Crystal, System, Method, Remark, Result
Cl on the Co site at the coincidence interface between B20 CoSi(001) and O-terminated α-quartz SiO2(0001), "one solute per 1.54 nm² of interface, lattice-matched at 8:7 surface cells with a 0° twist, mismatch strain of 2.9% and 1.8% taken up by SiO2", RPBE, "the same calculation in r2SCAN missed its lab check; an idealized interface, with no sites tried inside the SiO2; the partner has distorted; the host has moments that may be an artifact; the interface was relaxed in a higher electronic state; the fracture surfaces are metastable; the conductor would break within itself first; the bare oxygen-rich face may have a lower form", "free-surface minus interface segregation energy per solute atom (Rice-Wang, negative = embrittling), with the solute on the CoSi fracture surface -1.31 eV"
amorphous HfO2 film surface with an areal OH density of 6.7/nm², "reaction OH* + benzotriazole → C6H4N3* + H2O, 1.19 nm² periodic slab model", r2SCAN+rVV10, not checked against measurements; one patch of a glass that a learned potential made, overall energy change from isolated reactants to isolated products (with annealing of the surface) -0.14 eV